Calculated properties

## InGe3 (I4/mmm)
r2SCAN-L results
remark: doubtful: the cell and its end members may not have kept one structure
energy of mixing from In and Ge in the I4/mmm structure: 16.77 meV/atom

## InGe (P4/mmm)
PET-MAD-S 1.6 (machine-learned potential) results
energy of mixing from In and Ge in the I4/mmm structure: 16.83 meV/atom

## In3Ge (I4/mmm)
r2SCAN meta-GGA results
remark: doubtful: the cell and its end members may not have kept one structure
energy of mixing from In and Ge in the I4/mmm structure: 14.98 meV/atom